Computed values

Task: estimate the DFT (r2SCAN) result for F at a vacancy trap site in Cu (Fm-3m) (equilibrated vacancies, P_F2 = 1 bar, provided no compound phase forms) (remark: not checked against measurements; it has a very soft mode at the vacancy, so its vibrations are rough; beyond the dilute limit, so only a formal value).
Answer: log₁₀ solubility of F (F/host atomic ratio) at 100 °C 7.9, log₁₀ solubility of F (F/host atomic ratio) at 400 °C 3.6 and log₁₀ solubility of F (F/host atomic ratio) at 800 °C 1.6

Q: What does PBEsol on rescaled r2SCAN geometries give for a F interstitial (F_i) in CoSi (P213) (in equilibrium with HF and H2 at 1 bar each, compound phases excluded) (remark: not checked against measurements)?
A: The log₁₀ solubility of F (F/host atomic ratio) at 100 °C is -80.4, the log₁₀ solubility of F (F/host atomic ratio) at 400 °C is -46.7 and the log₁₀ solubility of F (F/host atomic ratio) at 800 °C is -30.9.

Task: estimate the DFT (r2SCAN) result for a F interstitial (F_i) in TiSi (Pnma) (1 bar F2 atmosphere, in the absence of compound formation) (remark: not checked against measurements).
Answer: log₁₀ solubility of F (F/host atomic ratio) at 800 °C -2.1

Task: estimate the PBEsol on rescaled r2SCAN geometries result for a F interstitial (F_i) in RuAl (Pm-3m) (1 bar F2 atmosphere, in the absence of compound formation) (remark: not checked against measurements).
Answer: log₁₀ solubility of F (F/host atomic ratio) at 100 °C -20.2, log₁₀ solubility of F (F/host atomic ratio) at 400 °C -12.8 and log₁₀ solubility of F (F/host atomic ratio) at 800 °C -9.2

Task: estimate the RPBE on rescaled r2SCAN geometries result for a F interstitial (F_i) in Ta (Im-3m) (1 bar F2 atmosphere, in the absence of compound formation) (remark: not checked against measurements; beyond the dilute limit, so only a formal value).
Answer: log₁₀ solubility of F (F/host atomic ratio) at 100 °C 9.5, log₁₀ solubility of F (F/host atomic ratio) at 400 °C 3.7 and log₁₀ solubility of F (F/host atomic ratio) at 800 °C 1.1

Q: What does RPBE on rescaled r2SCAN geometries give for F at a vacancy trap site in Mo (Im-3m) (equilibrated vacancies, P_F2 = 1 bar, provided no compound phase forms) (remark: not checked against measurements)?
A: The log₁₀ solubility of F (F/host atomic ratio) at 100 °C is -22.6, the log₁₀ solubility of F (F/host atomic ratio) at 400 °C is -13.9 and the log₁₀ solubility of F (F/host atomic ratio) at 800 °C is -9.8.

Task: estimate the RPBE on rescaled r2SCAN geometries result for a F interstitial (F_i) in TiAl3 (I4/mmm) (1 bar F2 atmosphere, in the absence of compound formation) (remark: not checked against measurements; beyond the dilute limit, so only a formal value).
Answer: log₁₀ solubility of F (F/host atomic ratio) at 100 °C 8.9, log₁₀ solubility of F (F/host atomic ratio) at 400 °C 3.2 and log₁₀ solubility of F (F/host atomic ratio) at 800 °C 0.6

Task: estimate the r2SCAN+rVV10 on rescaled r2SCAN geometries result for a F interstitial (F_i) in RuSi (Pm-3m) (1 bar F2 atmosphere, in the absence of compound formation) (remark: not checked against measurements).
Answer: log₁₀ solubility of F (F/host atomic ratio) at 100 °C -36.0, log₁₀ solubility of F (F/host atomic ratio) at 400 °C -21.7 and log₁₀ solubility of F (F/host atomic ratio) at 800 °C -15.1

Task: estimate the r2SCAN+rVV10 on rescaled r2SCAN geometries result for a F interstitial (F_i) in W (Im-3m) (in equilibrium with HF and H2 at 1 bar each, compound phases excluded) (remark: not checked against measurements).
Answer: log₁₀ solubility of F (F/host atomic ratio) at 100 °C -80.3, log₁₀ solubility of F (F/host atomic ratio) at 400 °C -46.4 and log₁₀ solubility of F (F/host atomic ratio) at 800 °C -30.7

Q: What does PBEsol on rescaled r2SCAN geometries give for a F interstitial (F_i) in ZrN (Fm-3m) (in equilibrium with HF and H2 at 1 bar each, compound phases excluded) (remark: not checked against measurements)?
A: The log₁₀ solubility of F (F/host atomic ratio) at 100 °C is -46.2, the log₁₀ solubility of F (F/host atomic ratio) at 400 °C is -27.9 and the log₁₀ solubility of F (F/host atomic ratio) at 800 °C is -19.4.